Computed values

formula & symmetry & system & functional & defect formation energy [eV] \\
\hline
YNb$_{2}$Pd$_{9}$ & No. 139 & neutral $\mathrm{v_{Pd}}$ (site 4 of 4), 24-atom supercell, referenced to the pure elements & DFT-PBEsol & 2.11 \\